Calculated properties

| Crystal | Space group | System | Functional | Remark | Result |
|---|---|---|---|---|---|
| AlIn₂N₂P | P3m1 | under +2.25% shear between [112̄0] and [11̄00] | DFT-r2SCAN | - | average nearest-neighbour interatomic distance 2.097 angstrom; minimum first-shell distance around Al 1.860 angstrom; maximum first-shell Al–neighbour separation r_max 2.148 angstrom |
| LaMn₂Sn₂ | I4/mmm | - | DFT-PBEsol | - | average volume per atom 22.1 Å³/atom |
| Y₃GaO₆ | Cmc2₁ | uniaxial strain ∥ [100]: +1.6% | DFT-PBEsol | - | ΔE vs. the undeformed cell 2.140 meV/atom; tension-positive uniaxial stress 3.474 GPa |
| Bi₂YS₄Cl | C2/m | lattice parameters set to Bi₂InS₄Cl values | DFT-PBEsol | - | isotropic aggregate VS 2.334 km s⁻¹; elastic Debye temperature θD 273.7 K |
| Ge₃Cl₂Br₄ | P3̄m1 | under biaxial strain of +1.2% in the (0001) plane | rev-vdW-DF2 | - | ΔE vs. the undeformed cell 1.048 meV/atom; average in-plane stress (tensile positive) 0.549 GPa |
| PdO₂F₂ | P1̄ | 1 GPa | HSE06+D3 | - | unit-cell edge length a 4.746 angstrom; length of lattice vector b 5.342 angstrom; c-axis lattice parameter 5.612 angstrom; density 4.730 g/cm³; average nearest-neighbour interatomic distance 1.691 angstrom; minimum first-shell distance around F 1.969 angstrom |
| RhNiCu2Al4 | Imm2 | - | DFT-HSE06 | doubtful: it includes the strain energy of another functional's geometry | ΔE relative to the Amm2 configuration 7.055 meV/atom |
| La₅Cd₂Sn | I4/mcm | under biaxial strain of -1.2% in the (001) plane | WC | - | electronic density of states near the Fermi level (within about 0.4 eV) 1.386 states/eV per atom |
| MgPd3 | Pmmn | at 6 GPa | DFT-r2SCAN | - | theoretical band gap 0.00 eV |
| FePdF₆ | R3̄ | - | DFT-r2SCAN | - | average volume per atom 12.5 Å³/atom |
| Ti₃TaTl₂C₂ | P3m1 | - | DFT (LDA) | - | electronic density of states near the Fermi level (within about 0.2 eV) 0.387 states/eV per atom |
| TiCoGe | Pnma | - | DFT-r2SCAN | - | E_form -0.58 eV per atom |
| B₅P₂AsSb₂ | P1 | P1-type order, 44% pairs of dissimilar atoms | TASK | - | theoretical band gap 1.18 eV |
| La₄SnPbO₁₀ | P2/m | +4.5% strain along [010], no Poisson relaxation | B3LYP | - | theoretical Eg^dir 2.774 eV |
| Mg₂Sc₂Li | I4/mmm | - | DFT-PBEsol | - | E_form 0.07 eV per atom |
| Mo₄AuGeC₂ | P6̄m2 | - | DFT-PBEsol | - | average volume per atom 13.4 Å³/atom |